Calculated properties

Task: estimate the r2SCAN+rVV10 result for the reaction N-H* + Al(NMe2)3 → N-Al(NMe2)2* + HNMe2 (first ligand exchange) on β-Si3N4(0001) functionalized with 6.0 NH2 and 6.0 NH per square nanometer (calculated in a cell of 1.50 square nanometers) (remark: charges from the smooth valence density).
Answer: transition-state Bader charge of the reacting hydrogen atom 0.46 e and transition-state Bader charge of the reacting aluminum atom 2.41 e